When Hg2ScIn3Sn2S12 (space group C2/m) is calculated with r2SCAN+rVV10, the volume is 23.4 Å3/atom.

When forsterite (dimagnesium silicate) (space group Pnma) is calculated with r2SCAN, the mass density is 3.23 g/cm3, the energy relative to the most stable decomposition products is -28 meV per atom and the atomization energy per atom is 5.86 eV per atom. In experiments on Mg2SiO4 (Pnma), the density is 3.22 g/cm³ (forsterite, theoretical density).

We ran r2SCAN+rVV10 on matlockite-type bismuthyl iodide (remark: no self-trapped carrier was found) and found that its EST (electron) is 0.00 eV.

When a neutral Cl vacancy in BeHf4Zr2Cl12 (space group P-1) (Cl-rich) is calculated with r2SCAN+rVV10, the energy of formation is 4.75 eV.

We ran r2SCAN on Ti11Ge4N18 (space group C2/m) and found that its volume is 10.8 Å3/atom.

When NaLaTa2O7 (space group Imma) is calculated with r2SCAN, the shear modulus μ is 105 GPa and the tensile modulus is 259 GPa.

When PdPt3Sc4O14 (space group R-3m) (temperature: 1600) is calculated with PET-MAD, by classical dynamics, the average coefficient of linear thermal expansion between 300 K and 1600 K from MD simulations using a universal machine-learning potential is 10.7 ppm/K.

We ran r2SCAN on Fe6GeB2 (space group Immm) and found that its mass density is 7.63 g/cm3, its energy relative to the most stable decomposition products is 90 meV per atom, its atomization energy per atom is 5.01 eV per atom and its Fermi-level density of states is 0.56 per eV per atom.

When NaAgAl2F8 (space group P21/m) is calculated with r2SCAN, the mass density is 3.88 g/cm3, the energy relative to the most stable decomposition products is 5 meV per atom and the atomization energy per atom is 4.81 eV per atom.

We ran RPBE on the (110) surface of YNiZn11 (space group C2/m) and found that its RPBE molecular adsorption energy of N2 is -0.30 eV.

We ran r2SCAN+rVV10 on Rh4GaGeAs2 (space group Pm) and found that its volume is 15.1 Å3/atom.

We ran r2SCAN+rVV10 on a (001)-oriented surface of CuAu-type AIS and found that its E_vac − E_VBM is 5.47 eV.

We ran r2SCAN on CuMg8Zn6AlTe16 (space group I-42m) and found that its mass density is 4.55 g/cm3, its energy relative to the most stable decomposition products is 31 meV per atom and its atomization energy per atom is 2.84 eV per atom.

When a (110)-oriented surface of Cs2CaHgF6 (space group Fm-3m) is calculated with r2SCAN+rVV10, the specific surface energy is 0.61 J/m².

We ran r2SCAN+rVV10 on Mg2HgTe3 (space group Cc) and found that its volume is 33.8 Å3/atom.

We ran the RPA on formation and cohesion (on r2SCAN's orbitals) on Ba3SnO (space group P63/mmc) (remark: from white Sn) and found that its RPA-calculated E_form is -1.59 eV per atom.

We ran r2SCAN on WP6O9 (space group P6_3/mmc) and found that its volume is 13.0 Å3/atom.

When Cu3MoO4 (space group P-1) is calculated with r2SCAN+U, the volume is 12.4 Å3/atom.

We ran the study of doping limits (r2SCAN, against HSE06's band edges) on La10Bi8O27 (space group P1) and found that its n-type doping limit below the conduction band minimum is 0.83 eV and its VBM-referenced Fermi energy at the hole-doping limit is 1.10 eV.

We ran r2SCAN on a (110)-oriented surface of Rb2PdGeO4 (space group P4_2/n) (remark: may be polar) and found that its specific surface energy is 0.44 J/m².

We ran r2SCAN+rVV10 on K5Bi4InSe2S8 (space group R-3m) and found that its formation enthalpy is -0.97 eV per atom.

When Gd5Lu3O12 (space group R-3) is calculated with HSE06, the calculated energy gap is 5.19 eV.

When Co2TaSbO6 (space group P-3) is calculated with r2SCAN+U+rVV10, the exfoliation energy per unit area is 18.1 meV/Å^2.

When a (12-38)-oriented surface of ScAl13As14 (space group R3) is calculated with r2SCAN, the r2SCAN molecular adsorption energy of H2 is -0.24 eV.

When the (321) surface of Pt3In3Sn4 (space group Im-3m) is calculated with r2SCAN, the work function φ is 4.36 eV.

When the (11-21) surface of KZnBe3AsTe3 (space group P3m1) is calculated with r2SCAN, the specific surface energy is 0.39 J/m².

When Cs2Li2SeS (space group C2/m) is calculated with HSE06, the net spin moment is 0.00 Bohr magnetons per atom.

When MgAl10O16 (space group R3m) is calculated with r2SCAN, the hydrogenic donor ionization energy ED is 106.0 meV, the hydrogenic donor radius is 8.1 angstrom and the ε_static (point-charge screening) is 8.4.

When Cd4SeS3 (space group I4/mmm) is calculated with r2SCAN, the mass density is 6.19 g/cm3, the energy relative to the most stable decomposition products is 95 meV per atom and the atomization energy per atom is 2.66 eV per atom.

When KZr6Te2 (space group I4/mmm) is calculated with r2SCAN+rVV10, the bulk modulus is 65 GPa.

When InAl2N3 (space group P4_2/mnm) is calculated with r2SCAN, the net spin moment is 0.00 Bohr magnetons per atom.

We ran r2SCAN on a (22-1)-oriented surface of zirconium(IV) molybdate (ZrMo2O8) (space group C2/c) (remark: perhaps lowered by a distortion) and found that its specific surface energy is 0.64 J/m².